Compound & System & Method & Remark & Valence band offset (H-MoTe2's edge minus the polar layer's) [eV] & Valence band edge of H-MoTe2 relative to the vacuum below the polar layer [eV] & Conduction band offset (H-MoTe2's edge minus the polar layer's) [eV] & Conduction band edge of H-MoTe2 relative to the vacuum below the polar layer [eV] \\
\hline
single H-MoTe2 sheet lying on a polar single sheet of CuGaP2Se6 & √3×√3 on 1×1 cells, rotated by 30°, the polar layer strained to fit, the polar layer's dipole towards H-MoTe2, which lies on its side with the Cu & r2SCAN+rVV10 & not checked against measurements; the polarity is only the starting one, as the polar layer doesn't keep both & 0.005 & -5.013 & 0.312 & -3.818 \\